First-principles data

WCs2Cl4I2 (No. 139)
functional: OFR2
remark: doubtful: it includes the strain energy of another functional's geometry
E_f: -1.33 eV atom⁻¹